Computed values

r2SCAN+U shifted to the HSE06 gap predicts that Sr3LaCr2O8 [Amm2] has a direct absorption at 589 nm of 29 per μm.
r2SCAN shifted to the HSE06 gap gives K₃Sr(PO₄)₂ [C2/m, No. 12] a direct absorption at 589 nm of 34 per μm and an efficiency of an ideal solar cell 0.5 μm thick by direct absorption of 20.3 %.
r2SCAN shifted to the HSE06 gap gives Sr₄Sn₄O₁₁ [Pm, No. 6] a direct absorption at 589 nm of 7.4 per μm.
r2SCAN+rVV10 shifted to the HSE06 gap gives GeNTe [C2/m, No. 12] a direct absorption at 589 nm of 92 per μm.
r2SCAN shifted to the HSE06 gap predicts that NaCa2HgF8 [Pmmm] has a direct absorption at 589 nm of 9.8 per μm.
r2SCAN+rVV10 shifted to the HSE06 gap gives C₁₁H₁₀N₂O₃S [P-1, No. 2] a direct absorption at 589 nm of 3.5 per μm.
r2SCAN shifted to the HSE06 gap gives Ba₂NpVO₆ [Fm-3m, No. 225] a direct absorption at 589 nm of 12 per μm.
r2SCAN+rVV10 shifted to the HSE06 gap predicts that RbOsOCl₄ [C2/m, No. 12] has a direct absorption at 589 nm of 0.14 per μm.
r2SCAN+rVV10 shifted to the HSE06 gap gives ordered CaAs₀.₅P₀.₅ [R3m, No. 160] a direct absorption at 589 nm of 7.8 per μm.
r2SCAN+rVV10 shifted to the HSE06 gap gives AgCu₂Cl₆ [P-1, No. 2] a direct absorption at 589 nm of 46 per μm.
r2SCAN+rVV10 shifted to the HSE06 gap gives BaCu2Te2Se6 [P-1] a direct absorption at 589 nm of 32 per μm.
r2SCAN+U shifted to the HSE06 gap predicts that SrFeCr₂O₈ [C2/m, No. 12] has a direct absorption at 589 nm of 5.8 per μm.
r2SCAN+U shifted to the HSE06 gap predicts that monoclinic ilvaite CaFe₃Si₂O₈(OH) has a direct absorption at 589 nm of 2.5 per μm.
r2SCAN shifted to the HSE06 gap predicts that Ba₃CdRuO₆ [R-3c, No. 167] has a direct absorption at 589 nm of 11 per μm.
r2SCAN shifted to the HSE06 gap gives Na₂In₂IrO₆ [C2/m, No. 12] a direct absorption at 589 nm of 38 per μm.
r2SCAN+rVV10 shifted to the HSE06 gap predicts that Tl₂PdI₂Cl₄ [C2/m, No. 12] has a direct absorption at 589 nm of 6.1 per μm.
r2SCAN+rVV10 shifted to the HSE06 gap gives C₁₂H₆O₄S₄ [P2₁/c, No. 14] a direct absorption at 589 nm of 14 per μm.
r2SCAN shifted to the HSE06 gap+SOC predicts that Ca2PbSe3 [Immm] has a direct absorption at 589 nm of 7.2 per μm.
r2SCAN+U shifted to the HSE06 gap gives Mg₂Cr₃O₈ [P-1, No. 2] a direct absorption at 589 nm of 3.8 per μm.
r2SCAN+U shifted to the HSE06 gap gives PaMo₅O₁₆ [P2, No. 3] a direct absorption at 589 nm of 12 per μm.
r2SCAN+rVV10 shifted to the HSE06 gap gives CsRbAs2P [Fmmm] a direct absorption at 589 nm of 41 per μm.
r2SCAN shifted to the HSE06 gap gives Pa(SO₄)₂I [P-3m1, No. 164] a direct absorption at 589 nm of 32 per μm.
r2SCAN+rVV10 shifted to the HSE06 gap gives alpha-technetium trichloride a direct absorption at 589 nm of 2.1 per μm and an efficiency of an ideal solar cell 0.5 μm thick by direct absorption of 24.5 %.
r2SCAN+rVV10 shifted to the HSE06 gap predicts that CeS₂Br₂ [C2/m, No. 12] has a direct absorption at 589 nm of 13 per μm.
r2SCAN+rVV10 shifted to the HSE06 gap gives AsTe [C2] a direct absorption at 589 nm of 33 per μm.
r2SCAN shifted to the HSE06 gap predicts that Y2MgRhO6 [P21/c] has a direct absorption at 589 nm of 32 per μm.
r2SCAN shifted to the HSE06 gap gives Sr₃SiP₄ [Pnma, No. 62] a direct absorption at 589 nm of 6.8 per μm.
r2SCAN+rVV10 shifted to the HSE06 gap predicts that Cs2LiTiSb2 [Ibam] has a direct absorption at 589 nm of 9.1 per μm.
r2SCAN+rVV10 shifted to the HSE06 gap gives C30H28N2O4S4 [P-1] a direct absorption at 589 nm of 21 per μm.
r2SCAN shifted to the HSE06 gap gives RbCoVSe₃ [P2₁/m, No. 11] a direct absorption at 589 nm of 36 per μm.
r2SCAN+rVV10 shifted to the HSE06 gap predicts that Cs₂AuICl₆ [I4/mmm, No. 139] has a direct absorption at 589 nm of 42 per μm.
r2SCAN shifted to the HSE06 gap predicts that Ag2ZrF7 [C2/c] has a direct absorption at 589 nm of 7.0 per μm and an efficiency of an ideal solar cell 0.5 μm thick by direct absorption of 19.4 %.